DFT results

a Si dangling bond (backed by three N) with Sb in place of the Si near the interface of SiO2 on Si3N4, 6.8 Å into the amorphous Si3N4 from interface 1 by HISS (remark: one site in one model; shallow levels aren't counted; the defect moves or rebonds away from this site) -> stable charge with the Fermi level at the VBM of amorphous Si3N4 1 e, stable charge with the Fermi level at the CBM of amorphous Si3N4 -2 e